Calculated properties

GdCoAl (space group #166) | r²SCAN | density 7.42 g/cm3 | formation energy with respect to competing phases 81 meV per atom | energy of cohesion 4.41 eV/atom | density of states at the Fermi level 0.66 per eV per atom
chalcopyrite magnesium silicon diphosphide (space group #122) | r²SCAN | density 2.28 g/cm3 | formation energy with respect to competing phases -77 meV per atom | energy of cohesion 3.81 eV/atom; vs lab value: density 2.296 g/cm³ (chalcopyrite, X-ray)